Rh (rhodium) (Fm3̄m), under (001)[110] shear, all other stress components relaxed | r2SCAN meta-GGA (remark: past the first instability in r2SCAN) | distance between the Rh-Rh neighbours that the load stretches most (at 14% shear strain) 2.860 Å | distance between the Rh-Rh neighbours that the load stretches most (at 17.5% shear strain) 2.914 Å | distance between the Rh-Rh neighbours that the load stretches most (at 18.6% shear strain) 2.931 Å | distance between the Rh-Rh neighbours that the load stretches most (at 21% shear strain) 2.972 Å | distance between the Rh-Rh neighbours that the load stretches most (at 24.5% shear strain) 3.033 Å
RhSi (rhodium silicide) (P2₁3), B20 structure, shear strain on (001) in the [010] direction, with all other stresses relaxed | r2SCAN meta-GGA | distance between the Rh-Rh neighbours that the load stretches most (at 14% shear strain) 3.164 Å | distance between the Rh-Rh neighbours that the load stretches most (at 15.7% shear strain) 3.220 Å | distance between the Rh-Rh neighbours that the load stretches most (at 17.5% shear strain) 3.295 Å | distance between the Rh-Rh neighbours that the load stretches most (at 21% shear strain) 3.512 Å